| compound | symmetry | case | method | remark | ΔE vs. ferromagnetic start [meV per Cr atom] |
|---|---|---|---|---|---|
| Cr3Se4 (chromium selenide) | #12 | spin polarization neglected | DFT (LDA) | doubtful: it includes the strain energy of another functional's geometry | -163.6 |
| Br1 Cr1 S1 | #59 | spins antiparallel between neighbouring (110) planes | DFT (LDA) | doubtful: it includes the strain energy of another functional's geometry | 32.79 |
| CrF3 (chromium fluoride) | #167 | spins antiparallel between neighbouring (0001) planes | rSCAN | doubtful: it includes the strain energy of another functional's geometry | -7.24 |
| CaCr2O4 spinel | - | spin polarization neglected | PBEsol+U | doubtful: it includes the strain energy of another functional's geometry | 3011 |
| zincochromite (ZnCr2O4) | - | spin polarization neglected | PBE+U | doubtful: it includes the strain energy of another functional's geometry | 3572 |
| CrNbS4 | Cmmm | spins alternating (010) planes | DFT-r2SCAN | doubtful: it includes the strain energy of another functional's geometry | -19.63 |
| calcite-type CrBO3 | - | spins antiparallel between neighbouring (0001) planes | PW91 | doubtful: it includes the strain energy of another functional's geometry | 8.81 |
| LiCr2InF8 (lithium chromium indium fluoride) | #97 | spin polarization neglected | DFT-PBE | - | 2491 |